Simulation summary

| Compound | Symmetry | System | Functional | Remark | Ideal strength normalized by the triaxial modulus 3B |
|---|---|---|---|---|---|
| gallium sesquioxide | C2/m, #12 | β-gallia-type structure, axes b < c < a, β = 104°, in hydrostatic tension | r2SCAN meta-GGA | not checked against measurements; in r2SCAN an instability sets in before the peak | 0.034 |